DFT results

CuRe2Co3Si3 in Amm2 by SCAN+rVV10 -> density of states N(E) averaged over approximately E<sub>F</sub> ± 0.4 eV 0.865 states/eV per atom
NpN in Fm-3m, neutral N vacancy, 32-atom cell by PBEsol+D4 -> density of states N(E) averaged over approximately E<sub>F</sub> ± 0.4 eV 1.979 states/eV per atom, spin polarization P close to the Fermi level 68.41 %, net magnetic moment of the simulation cell (spin only) 43.63 μ_B, maximum local spin moment 2.370 μ_B
Mo2C in Pnnm by r²SCAN (remark: doubtful: the average over energy may be far from the value at the Fermi level itself, and can even change the other way) -> density of states N(E) averaged over approximately E<sub>F</sub> ± 0.4 eV 0.566 states/eV per atom
YRh4CuGa2 in P4/mmm, neutral Y vacancy, 32-atom cell by HSE06 -> density of states N(E) averaged over approximately E<sub>F</sub> ± 0.4 eV 0.421 states/eV per atom